Calculated properties

tetragonal ordered BaZr0.5Ti0.5N2 (space group No. 99), +2.4% (001) biaxial strain, out-of-plane dimension fixed
functional: MACE-MPA-0 (machine-learned potential)
remark: without LO-TO splitting
maximum zone-center phonon frequency (no LO-TO splitting): 729 1/cm

orthorhombic Zr2TaRu6In3 (space group No. 65)
functional: mBEEF
density of electronic states g(E) within roughly 0.4 eV on either side of the Fermi level: 0.453 states/eV per atom

MnCdZnO3 (space group P-3m1)
functional: PBEsol
remark: not the ground state
density of electronic states g(E) within roughly 0.4 eV on either side of the Fermi level: 0.258 states/eV per atom
DOS spin polarization near EF: 89.89 %
maximum site-projected spin moment: 4.229 μB

hexagonal La2Pd2SiAs (space group No. 187), at 2 gigapascals
functional: r2SCAN
cell parameter a: 4.305 Å
cell parameter along the c axis: 8.268 Å
D_calc: 7.430 g/cc
average nearest-neighbor distance: 2.734 Å
average of the 3 shortest interatomic distances from the Si site: 2.485 Å

trigonal Cu3Y3SeS5 (space group No. 157)
functional: rev-vdW-DF2
computed Eg: 0.64 eV

monoclinic MgZn5S2Se4 (space group No. 8), -1.5% strain along the [001] axis, no transverse cell relaxation
functional: r2SCAN
average nearest-neighbor distance: 2.389 Å
minimum distance from Se to its nearest neighbors: 2.428 Å
maximum distance from Se to its first-shell neighbors: 2.548 Å

InSbO4 (space group Cmcm), on the lattice of InAsO4
functional: MACE-MPA-0 (machine-learned potential)
remark: without LO-TO splitting
maximum zone-center phonon frequency (no LO-TO splitting): 762 1/cm

orthorhombic ordered Sc0.75Ga0.25N (space group No. 47)
functional: PBEsol
mean atomic volume: 10.8 Å^3/atom